Simulation summary

- triclinic Lu₇TiNb₈C₁₆ (space group P-1, no. 2): r²SCAN bulk elastic modulus 223 GPa
- ZrNbRh6 (space group P63/mmc): r²SCAN bulk elastic modulus 252 GPa
- orthorhombic NiRu₆₃ (space group Fmm2, no. 42): r²SCAN bulk elastic modulus 338 GPa
- monoclinic SrMg₉Al₃ (space group C2/m, no. 12): r²SCAN bulk elastic modulus 44 GPa
- cubic In₄SnSe₄ (space group Pa-3, no. 205): r²SCAN+rVV10 bulk elastic modulus 30 GPa
- cubic Ba₂YIrO₆ (space group Fm-3m, no. 225): r²SCAN bulk elastic modulus 152 GPa
- triclinic FeGa₈Si₇O₂₈ (space group P1, no. 1): r²SCAN bulk elastic modulus 124 GPa
- FeB-type MnB (space group Pnma): r²SCAN bulk elastic modulus 271 GPa
- trigonal CoPdSb₂ (space group P-3m1, no. 164): r²SCAN bulk elastic modulus 117 GPa
- rhombohedral V₃Mo₃Ge₂ (space group R32, no. 155): r²SCAN bulk elastic modulus 229 GPa
- SnPO3F (space group P21/c): r²SCAN+rVV10 bulk elastic modulus 26 GPa
- NiZrO3 (space group R-3): r²SCAN+U bulk elastic modulus 175 GPa